First-principles data

Compound	Symmetry	Theory	Result
calcium magnesium rhodium phosphide Ca2MgRh4P3	No. 115	r2SCAN meta-GGA	ρλ product along the least favorable axis 22.9 ×10⁻¹⁶ Ω m²
intermetallic Y2Cu5Al5	No. 47	r2SCAN meta-GGA	ρλ product along the least favorable axis 16.4 ×10⁻¹⁶ Ω m²
Ca2CrReO6	P21/c	r2SCAN+U	ρλ product along the least favorable axis 539 ×10⁻¹⁶ Ω m²; degree of transport spin polarisation -100 %
intermetallic ScRuSn	No. 63	r2SCAN meta-GGA	ρλ product along the least favorable axis 17.0 ×10⁻¹⁶ Ω m²
GaBiSbO6	No. 163	r2SCAN meta-GGA	ρλ product along the least favorable axis 32.7 ×10⁻¹⁶ Ω m²
intermetallic LuZnSn2	No. 129	r2SCAN meta-GGA	ρλ product along the least favorable axis 20.1 ×10⁻¹⁶ Ω m²
cesium bismuth nitride CsBiN	No. 12	r2SCAN+rVV10	ρλ product along the least favorable axis 145 ×10⁻¹⁶ Ω m²
titanium molybdenum carbide TiMo2C2	No. 15	r2SCAN meta-GGA	ρλ product along the least favorable axis 16.2 ×10⁻¹⁶ Ω m²
Cu2TeS	No. 160	r2SCAN meta-GGA	ρλ product along the least favorable axis 13.1 ×10⁻¹⁶ Ω m²
titanium palladium oxide Ti3PdO	No. 140	r2SCAN meta-GGA	ρλ product along the least favorable axis 19.4 ×10⁻¹⁶ Ω m²; degree of transport spin polarisation -8 %
intermetallic Ba2InBi2	No. 36	r2SCAN+rVV10	ρλ product along the least favorable axis 117 ×10⁻¹⁶ Ω m²
Co3Pt5	P4/mmm	r2SCAN meta-GGA	ρλ product along the least favorable axis 16.0 ×10⁻¹⁶ Ω m²; degree of transport spin polarisation 42 %
PdTe2Se4	Cmmm	r2SCAN+rVV10	ρλ product along the least favorable axis 18.0 ×10⁻¹⁶ Ω m²
intermetallic Rh2Ir3Cu	No. 15	r2SCAN meta-GGA	ρλ product along the least favorable axis 12.1 ×10⁻¹⁶ Ω m²
intermetallic Sr2PtAuAl4	No. 38	r2SCAN meta-GGA	ρλ product along the least favorable axis 20.6 ×10⁻¹⁶ Ω m²
intermetallic Y3RuBi	No. 11	r2SCAN+rVV10	ρλ product along the least favorable axis 47.9 ×10⁻¹⁶ Ω m²; degree of transport spin polarisation -7 %
intermetallic Ba2LaMg9	No. 166	r2SCAN meta-GGA	ρλ product along the least favorable axis 22.5 ×10⁻¹⁶ Ω m²
bismuth uranium nitride BiU2N2	No. 139	r2SCAN meta-GGA	ρλ product along the least favorable axis 63.1 ×10⁻¹⁶ Ω m²; degree of transport spin polarisation 32 %
intermetallic TiNb14In	No. 123	r2SCAN meta-GGA	ρλ product along the least favorable axis 8.54 ×10⁻¹⁶ Ω m²
calcium palladium silicide Ca2Pd3Si2	No. 12	r2SCAN meta-GGA	ρλ product along the least favorable axis 189 ×10⁻¹⁶ Ω m²
intermetallic SrNi2Cu4	No. 139	r2SCAN meta-GGA	ρλ product along the least favorable axis 21.0 ×10⁻¹⁶ Ω m²
intermetallic La7NiRh4	No. 8	r2SCAN meta-GGA	ρλ product along the least favorable axis 30.1 ×10⁻¹⁶ Ω m²
intermetallic Pt5In	No. 65	r2SCAN meta-GGA	ρλ product along the least favorable axis 13.0 ×10⁻¹⁶ Ω m²
titanium tantalum telluride TiTaTe4	No. 12	r2SCAN+rVV10	ρλ product along the least favorable axis 100 ×10⁻¹⁶ Ω m²